{"formula": "Pt1 Si1 Ta4", "sg": "P4/mcc, #124", "xc": "r2SCAN", "mean Bader charge on tantalum atoms [e]": 0.80, "mean Bader charge on platinum atoms [e]": -1.76, "mean Bader charge on silicon atoms [e]": -1.42}